Calculated properties

With r2SCAN+rVV10, we obtain for ordered MgTe$_{0.75}$Se$_{0.25}$ (R3m, #160) a shear modulus of 13.9 GPa, a Young's modulus of 37.4 GPa, a Poisson ratio of 0.35, a density of 3.69 g/cm³, a hydrostatic bulk modulus of 40.8 GPa and a universal anisotropy index of 1.1.
With DFT-r2SCAN, we obtain for RhAs (Pnma, #62) a shear modulus of 68.9 GPa, a Young's modulus of 182 GPa, a Poisson ratio of 0.32, a density of 9.46 g/cm³, a hydrostatic bulk modulus of 172 GPa and a universal anisotropy index of 0.13. In the lab, it shows a density of 9.72 g/cm³ (cherepanovite, natural mineral with minor Ru, Pt, Ni, calculated from X-ray cell).
With DFT-r2SCAN, we obtain for RuIr$_{3}$Cu$_{2}$B$_{3}$ (Amm2, #38) a shear modulus of 115 GPa, a Young's modulus of 301 GPa, a Poisson ratio of 0.31, a density of 13.9 g/cm³, a hydrostatic bulk modulus of 258 GPa and a universal anisotropy index of 0.30.
With r2SCAN+U, we obtain for LaCoIrO$_{6}$ (P312, #149) a shear modulus of 51.6 GPa, a Young's modulus of 138 GPa, a Poisson ratio of 0.34, a density of 7.01 g/cm³, a hydrostatic bulk modulus of 144 GPa and a universal anisotropy index of 0.85.
Calculations on ThPdAl (P$\bar{6}$2m, #189) with DFT-r2SCAN yield a shear modulus of 41.9 GPa, a Young's modulus of 112 GPa, a Poisson ratio of 0.33, a density of 9.46 g/cm³, a hydrostatic bulk modulus of 108 GPa and a universal anisotropy index of 0.43.
With DFT-r2SCAN, we obtain for Sr$_{6}$PtAu$_{5}$ (Cmmm, #65) a shear modulus of 20.5 GPa, a Young's modulus of 53.6 GPa, a Poisson ratio of 0.31, a density of 8.74 g/cm³, a hydrostatic bulk modulus of 46.1 GPa and a universal anisotropy index of 0.01.
With r2SCAN+rVV10, we obtain for C$_{4}$H$_{12}$CuN$_{10}$O$_{2}$ (P2$_{1}$/c, #14) a shear modulus of 10.5 GPa, a Young's modulus of 27.0 GPa, a Poisson ratio of 0.29, a density of 1.93 g/cm³, a hydrostatic bulk modulus of 18.2 GPa and a universal anisotropy index of 2.0.
Calculations on VFe$_{2}$Ni$_{9}$ (P4/mmm, #123) with DFT-r2SCAN yield a shear modulus of 110 GPa, a Young's modulus of 284 GPa, a Poisson ratio of 0.29, a density of 8.80 g/cm³, a hydrostatic bulk modulus of 221 GPa and a universal anisotropy index of 0.70.
Calculations on SbB2O4F (P32) with DFT-r2SCAN yield a shear modulus of 54.3 GPa, a Young's modulus of 132 GPa, a Poisson ratio of 0.22, a density of 4.45 g/cm³, a hydrostatic bulk modulus of 76.5 GPa and a universal anisotropy index of 0.37.
Calculations on RhPdSn$_{2}$ (Pmc2$_{1}$, #26) with DFT-r2SCAN yield a shear modulus of 40.5 GPa, a Young's modulus of 109 GPa, a Poisson ratio of 0.34, a density of 9.75 g/cm³, a hydrostatic bulk modulus of 109 GPa and a universal anisotropy index of 3.1.
Calculations on Ta$_{5}$Pd (Cmmm, #65) with DFT-r2SCAN yield a shear modulus of 65.1 GPa, a Young's modulus of 177 GPa, a Poisson ratio of 0.36, a density of 16.1 g/cm³, a hydrostatic bulk modulus of 208 GPa and a universal anisotropy index of 0.23.
Calculations on LaNi4Si2 (I4/mcm) with DFT-r2SCAN yield a shear modulus of 42.6 GPa, a Young's modulus of 117 GPa, a Poisson ratio of 0.38, a density of 7.33 g/cm³, a hydrostatic bulk modulus of 159 GPa and a universal anisotropy index of 0.72.
Calculations on Ba$_{2}$Mg$_{3}$Au$_{2}$ (C2/m, #12) with DFT-r2SCAN yield a shear modulus of 15.2 GPa, a Young's modulus of 39.6 GPa, a Poisson ratio of 0.30, a density of 6.11 g/cm³, a hydrostatic bulk modulus of 33.2 GPa and a universal anisotropy index of 0.60.
With DFT-r2SCAN, we obtain for ZrCoCu (Cmcm, #63) a shear modulus of 57.6 GPa, a Young's modulus of 155 GPa, a Poisson ratio of 0.34, a density of 8.18 g/cm³, a hydrostatic bulk modulus of 165 GPa and a universal anisotropy index of 0.54.
With DFT-r2SCAN, we obtain for Sr$_{11}$In$_{3}$Al$_{4}$ (Fm$\bar{3}$m, #225) a shear modulus of 16.1 GPa, a Young's modulus of 39.9 GPa, a Poisson ratio of 0.24, a density of 3.48 g/cm³, a hydrostatic bulk modulus of 26.0 GPa and a universal anisotropy index of 0.17.
With r2SCAN+rVV10, we obtain for antifluorite Rb$_{2}$Se a shear modulus of 6.5 GPa, a Young's modulus of 17.3 GPa, a Poisson ratio of 0.32, a density of 3.27 g/cm³, a hydrostatic bulk modulus of 16.4 GPa and a universal anisotropy index of 0.12. Experimentally, it has a density of 3.22 g/cm³.